Computed values

Q: What does r2SCAN ΔSCF on r2SCAN+rVV10 geometries give for a surface Mo atom (bonded to 2 O and 10 Mo, and to Cl of the adsorbate; 1.1 Å below the adsorbate-free surface's top heavy atom) beside intact adsorbed TiCl4 on Mo(110) surface with a 1/2 ML (2×1) oxygen overlayer in threefold sites (surface coverage 0.89 nm⁻²) (remark: its lab check passed, but had no case like this; partly dissociated, with a bond stretched by over 18%; at best metastable, as a reacted form is lower)?
A: The Mo 3d5/2 BE (vs. E_F, one-point calibration to experiment) is 228.28 eV, the molybdenum 3d5/2 core-electron binding energy shift (ΔCEBE) from the same level in the substrate is 0.38 eV, the initial-state part of BE(Mo 3d5/2) − BE(substrate Mo 3d5/2) is 0.48 eV and the relaxation contribution to the Mo 3d5/2 chemical shift with respect to the substrate peak is -0.10 eV.